Calculated properties

Nb4C3N [Pm-3m]
functional: WC
remark: doubtful: it includes the strain energy of another functional's geometry
NbC–NbN mixing energy (Fm-3m endmembers as reference): -16.40 meV per atom